First-principles data

We ran DFT-HSE06 on AsIn4N2P [Cm, monoclinic] and found that its near-Fermi-level density of states (DOS, window half-width ≈ 0.2 eV) is 0.088 states/eV per atom.
When Co2CuIn4 [C2/m, monoclinic] is calculated with DFT-HSE06, the calculated band-gap energy is 0.00 eV.